DFT results

| formula | functional | remark | result |
|---|---|---|---|
| Fe gate electrode on amorphous HfO2 | r²SCAN | a learned potential made the glass; this method failed a lab check: effective work function on HfO₂ | effective work function 4.154 eV |
| largely disordered Ca3Hf gate electrode on amorphous ZrO2, interfacial oxygen 4.5 nm⁻² | r²SCAN | a learned potential made the glass; this method failed its lab check | effective work function 3.551 eV |
| crystalline WN gate electrode on amorphous ZrO2, interfacial oxygen 7 nm⁻² | r²SCAN | a learned potential made the glass; this method failed its lab check | effective work function 5.094 eV |
| Zn3Mn on amorphous ZrO2 | r²SCAN | a learned potential made the glass; this method failed a lab check: effective work function on HfO₂ | effective work function 3.813 eV |
| largely disordered CrHf gate electrode on amorphous Al2O3, interfacial oxygen 4.5 nm⁻² | r²SCAN | a learned potential made the glass; this method failed its lab check | effective work function 3.428 eV |
| crystalline HfTiN2 gate electrode on amorphous Al2O3, interfacial oxygen 7 nm⁻² | r²SCAN | a learned potential made the glass; this method failed its lab check | effective work function 5.361 eV |
| RuSn gate electrode on amorphous SiO2 | r²SCAN | a learned potential made the glass | effective work function 4.365 eV; work function of the parted electrode 4.429 eV; unrelaxed work of separation 0.043 J/m² |
| crystalline Rh3Nb gate electrode on amorphous ZrO2, interfacial oxygen 2 nm⁻² | r²SCAN | a learned potential made the glass; this method failed its lab check | effective work function 4.391 eV |
| Pd3Ni gate electrode on amorphous HfSiO4 | r²SCAN | a learned potential made the glass; this method failed a lab check: effective work function on HfO₂ | effective work function 5.160 eV |
| crystalline Hf3Nb gate electrode on amorphous HfO2 | r²SCAN | a learned potential made the glass; this method failed its lab check | effective work function 3.668 eV |
| Ir3Ta on amorphous Al2O3 | r²SCAN | a learned potential made the glass; this method failed a lab check: effective work function on HfO₂ | effective work function 4.757 eV |
| largely disordered BeIr gate electrode on amorphous Al2O3, interfacial oxygen 2 nm⁻² | r²SCAN | a learned potential made the glass; this method failed its lab check | effective work function 4.538 eV |
| Ir3Ti gate electrode on amorphous Al2O3 | r²SCAN | a learned potential made the glass; this method failed a lab check: effective work function on HfO₂ | effective work function 4.655 eV |
| largely disordered OsPb on amorphous Al2O3 | r²SCAN | a learned potential made the glass; this method failed its lab check | effective work function 3.913 eV |
| crystalline Mo3ZrN4 gate electrode on amorphous HfO2, interfacial oxygen 2 nm⁻² | r²SCAN | a learned potential made the glass; this method failed its lab check | effective work function 4.261 eV |
| crystalline Au3Pd gate electrode on amorphous HfO2, interfacial oxygen 7 nm⁻² | r²SCAN | a learned potential made the glass; this method failed its lab check | effective work function 6.773 eV |
| Pt3Mo gate electrode on amorphous HfO2 | r²SCAN | a learned potential made the glass; this method failed a lab check: effective work function on HfO₂ | effective work function 4.717 eV |
| crystalline Ti3Ru gate electrode on amorphous HfO2, interfacial oxygen 4.5 nm⁻² | r²SCAN | a learned potential made the glass; this method failed its lab check | effective work function 3.726 eV |
| Co3Mg gate electrode on amorphous HfO2 | r²SCAN | a learned potential made the glass; this method failed a lab check: effective work function on HfO₂ | effective work function 3.556 eV |
| NiPb gate electrode on amorphous ZrO2 | r²SCAN | a learned potential made the glass; this method failed a lab check: effective work function on HfO₂ | effective work function 4.201 eV |
| Sn3Ni on amorphous ZrO2 | r²SCAN | a learned potential made the glass; this method failed a lab check: effective work function on HfO₂ | effective work function 4.288 eV |
| In3Co gate electrode on amorphous ZrO2 | r²SCAN | a learned potential made the glass; this method failed a lab check: effective work function on HfO₂ | effective work function 3.983 eV |
| crystalline Mo3Ir gate electrode on amorphous HfO2, interfacial oxygen 2 nm⁻² | r²SCAN | a learned potential made the glass; this method failed its lab check | effective work function 4.325 eV |
| largely disordered PtTl on amorphous HfO2 with 4.5 O/nm² between them | r²SCAN | a learned potential made the glass; this method failed its lab check | effective work function 5.627 eV |
| crystalline Pt3Ti gate electrode on amorphous HfSiO4, interfacial oxygen 4.5 nm⁻² | r²SCAN | a learned potential made the glass; this method failed its lab check | effective work function 5.640 eV |
| Re3Ta on amorphous SiO2 | r²SCAN | a learned potential made the glass | effective work function 4.251 eV; work function of the parted electrode 4.148 eV |
| crystalline NbTiC2 on amorphous Al2O3 with 7 O/nm² between them | r²SCAN | a learned potential made the glass; this method failed its lab check | effective work function 4.372 eV |
| largely disordered Ca3Tc on amorphous HfO2 with 2 O/nm² between them | r²SCAN | a learned potential made the glass; this method failed its lab check | effective work function 3.314 eV |
| crystalline PtW gate electrode on amorphous HfO2 | r²SCAN | a learned potential made the glass; this method failed its lab check | effective work function 4.385 eV |
| Ru3W gate electrode on amorphous ZrO2 | r²SCAN | a learned potential made the glass; this method failed a lab check: effective work function on HfO₂ | effective work function 4.345 eV |
| Ta3Sb gate electrode on amorphous SiO2 | r²SCAN | a learned potential made the glass | effective work function 4.490 eV; work function of the parted electrode 4.333 eV; unrelaxed work of separation 0.730 J/m² |
| largely disordered Pb3Ca gate electrode on amorphous ZrO2 | r²SCAN | a learned potential made the glass; this method failed its lab check | effective work function 3.581 eV |